DFT results

[DFT (r2SCAN)] YPdAuSi₂ (yttrium palladium gold silicide) (I4̄m2): interband imaginary permittivity ε″ at 0.5 eV = 13, interband imaginary permittivity ε″ at 0.75 eV = 23, interband imaginary permittivity ε″ at 1 eV = 22, interband imaginary permittivity ε″ at 1.25 eV = 18, interband imaginary permittivity ε″ at 1.5 eV = 15, interband imaginary permittivity ε″ at 2 eV = 15
[DFT (r2SCAN)] Au₆Zn₅Ga intermetallic (Cmmm): interband imaginary permittivity ε″ at 3 eV = 9.7, interband imaginary permittivity ε″ at 5 eV = 3.2
[DFT (r2SCAN)] Zr₄CoPd intermetallic (P4/mcc): interband imaginary permittivity ε″ at 0.5 eV = 116, interband imaginary permittivity ε″ at 0.75 eV = 73, interband imaginary permittivity ε″ at 1 eV = 48, interband imaginary permittivity ε″ at 1.25 eV = 45, interband imaginary permittivity ε″ at 1.5 eV = 34, interband imaginary permittivity ε″ at 2 eV = 21
[r²SCAN+rVV10] Cu₂InTe₃ (copper indium telluride) (Imm2): interband imaginary permittivity ε″ at 0.5 eV = 13, interband imaginary permittivity ε″ at 0.75 eV = 16, interband imaginary permittivity ε″ at 1 eV = 5.5, interband imaginary permittivity ε″ at 1.25 eV = 2.5, interband imaginary permittivity ε″ at 1.5 eV = 1.4, interband imaginary permittivity ε″ at 2 eV = 3.5